Computed values

| Crystal | Space group | Case | Method | Density of electronic states g(E) within roughly 0.2 eV on either side of the Fermi level [states/eV per atom] |
|---|---|---|---|---|
| Ta3Ti2C5 | C2/m | +0.75% uniaxial strain along [010] | AM05 | 0.305 |